Computed values

With r2SCAN+rVV10, we obtain for the reaction C8H17S* → C8H17* + S* at a full inhibitor layer of 1-octanethiol (bound by OctSH → C8H17S* + ½ H2; 5.7 per nm²) on clean (0001) surface of ruthenium (slab cell with a surface area of 1.57 nm²) a net Bader charge of the reacting Ru atom at the TS of 0.12 e, a net Bader charge of the reacting C atom at the TS of -0.14 e and a net Bader charge of the reacting S atom at the TS of -0.43 e.